Calculated properties

1. Ag5LaCl8 (#82): DFT (r2SCAN) basal-plane hole effective mass 1.5 m_e, hole effective mass along c 19 m_e
2. Sn4In4Sr3 (#71): DFT (r2SCAN) (remark: elastically unstable) ρ 5.84 g/cm³